{"formula": "RbBiCdTe3", "sg": "Cmcm", "xc": "r²SCAN+rVV10", "total magnetic moment per atom [μB/atom]": 0.00}
{"formula": "Ba2SrPd", "sg": "Immm", "xc": "r2SCAN", "total magnetic moment per atom [μB/atom]": 0.00}
{"formula": "AuO", "sg": "P2_1/c", "xc": "r2SCAN", "total magnetic moment per atom [μB/atom]": 0.00}
{"formula": "HgNi7Al16O32", "sg": "Cm", "xc": "r²SCAN+U", "total magnetic moment per atom [μB/atom]": 0.04}